DFT results

r²SCAN+rVV10 predicts that NaCaBi (Pnma) has a density of 5.01 g/cm³, an energy above competing phases of -35 meV/atom and a cohesive energy of 2.81 eV/atom.